P1 Sn3 Zr5 [P63/mcm, No. 193], Sb substitutional on Sn (Sb_Sn), 1 in every 12 substituted; GGA-PBEsol; density of states within about 0.4 eV of the Fermi level: 0.485 states/eV per atom
C3 Si5 [I-42m, No. 121], neutral missing Si atom (v_Si) (3-fold site), 40-atom cell, C-rich growth conditions; PET-OMat-S (machine-learned potential) (remark: doubtful: a label or description may not fit the structure that was computed); defect formation energy: 2.37 eV
F2 Mn2 O1 Se2 Sr2 [I4/mmm, No. 139], S substitutional on Se (S_Se), 1 in every 8 substituted; r²SCAN; net spin moment of the cell: 0.000 μB; largest spin moment on one atom: 4.137 μB
Cu3 Ge1 La2 [Fmmm, No. 69], neutral missing La atom (v_La) (next to 8 Cu and 4 Ge), 36-atom supercell, referenced to the pure elements; LDA (remark: doubtful: it includes the strain energy of another functional's geometry); defect formation energy: 3.96 eV
Mn2TiSe4 [Cm], (010) surface, 5.2 Å film; GGA-PBEsol; net moment: 0.93 μB per atom
ScPt2Si2 [P4/nmm], Sn substituting for Si (4-fold site), 1 in 16; r²SCAN; substitution energy: 1.19 eV
Ga6 Y1(101) [P4/nbm, No. 125], 9.2 Å thin film; LDA; work function: 4.49 eV
beta-OsP4 [P-1], (001) surface, 11.7 Å film; TASK; calculated band gap: 0.73 eV [observed: bulk OsP4 (h, triclinic, P-1): band gap 0.6 eV (powder, 450 to 500 K, thermal gap, twice the resistivity activation energy, resistivity vs temperature)]
V3CrAl5 [Imm2]; PET-OMat-S (machine-learned potential); volume: 14.3 Å³ per atom
beta-GaSe [P63/mmc], C substituting for Se, 1 in 16; r2SCAN+D3(BJ)-ATM; substitution energy: 4.28 eV
Co5 Ni1 Pd4 [P3m1, No. 156]; AM05; density of states within about 0.4 eV of the Fermi level: 1.073 states/eV per atom; spin polarisation near the Fermi level: -64.81 %; largest spin moment on one atom: 1.936 μB
Hf1 N1 W1 [P3m1, No. 156]; GGA-PBEsol; lowest optical phonon at the zone centre (negative if imaginary): 113.9 cm⁻¹
Mn1 Rh3 Zr4 [P4/mmm, No. 123], Hf substitutional on Zr (Hf_Zr) (8-fold site), 1 in every 16 substituted; vdW-DF-C09; density of states within about 0.4 eV of the Fermi level: 0.788 states/eV per atom
Co3 Fe2 Ge1(10-10) [P-3m1, No. 164], 13.8 Å thin film; MVS; density of states within about 0.2 eV of the Fermi level: 0.420 states/eV per atom; spin polarisation near the Fermi level: -29.97 %; largest spin moment on one atom: 3.098 μB
CaH2ZnSiO5 [Cc], neutral H vacancy (site 2 of 2), 40-atom cell; HSE; mean outward shift of the defect site's first shell of neighbours: 0.539 Å; largest shift of a host atom: 0.592 Å
Ga1 Mn3 [P63/mmc, No. 194]; MACE-MPA-0 (machine-learned potential) (remark: not the ground state); volume: 12.5 Å³ per atom
Co1 Ga1 Rh1 Zn1 [F-43m, No. 216], In substitutional on Ga (In_Ga), 1 in every 8 substituted; BEEF-vdW; substitution energy: 0.98 eV
Ge7 Y4 [P21, No. 4], neutral missing Ge atom (v_Ge) (site 4 of 4), 44-atom cell, Y-rich growth conditions; SOGGA (remark: doubtful: it includes the strain energy of another functional's geometry); defect formation energy: -0.56 eV
Ca2 Hf1 Ir4 Zr3 [C222, No. 21]; BEEF-vdW; volume: 22.8 Å³ per atom
Pb3Sn2SeTe4 [I4/mmm]; LDA (remark: without LO-TO splitting); top optical phonon: 118 cm⁻¹
Nb5 Si4 [P63/mcm, No. 193], Pb substitutional on Si (Pb_Si) (8-fold site), 1 in every 16 substituted; rev-vdW-DF2; density of states within about 0.4 eV of the Fermi level: 0.599 states/eV per atom
La2ZnN2 [I4/mmm], C substituting for N, 1 in 10; r²SCAN (remark: doubtful: the cells may differ in a second way, such as a distortion that only some of them made, so their differences needn't come from the stated change); density of states within about 0.4 eV of the Fermi level: 0.265 states/eV per atom
As4 Ga1 In4 Sb1 [Cm, No. 8]; r²SCAN; lattice constant a: 14.29 Å; lattice constant b: 4.319 Å; lattice constant c: 10.58 Å; density: 5.540 g/cm³; mean distance to the nearest neighbour: 2.595 Å; β of the conventional cell: 119.3 °
Al3 As2 Ga1 Sb2 [Amm2, No. 38]; GGA-PBEsol; mean electron mass: 0.08 electron masses
Cu1 Ga2 Pd3 [P4/mmm, No. 123]; r²SCAN; energy of formation: -0.48 eV per atom
α-Ta2C, Ga substitutional on Ta (Ga_Ta), 1 in every 18 substituted; PET-OMat-S (machine-learned potential); substitution energy: 2.64 eV
Ti3Te [Pm-3n], neutral Ti vacancy, 32-atom cell; r²SCAN; density of states within about 0.4 eV of the Fermi level: 1.207 states/eV per atom
Hf2 N1 Zr1(100) [Cmmm, No. 65], 4.8 Å thin film; GGA-PBEsol; work function: 3.86 eV
Pb8 S3 Se6 Sn2 Te1 [Pm, No. 6]; PET-OMAD-S (machine-learned potential); transverse speed of sound in a polycrystal: 1.707 km/s; elastic Debye temperature: 187.6 K
Se8 Sn1 Ti2 Zr1 [C2/m, No. 12]; rVV10; volume: 24.8 Å³ per atom
Al1 W1(110) [P4/nmm, No. 129], 11.5 Å thin film; r²SCAN; surface energy: 2.11 J/m²
Sc4ZrAg [P4/mmm], (101) surface, 9.3 Å film; HSEsol; work function: 3.25 eV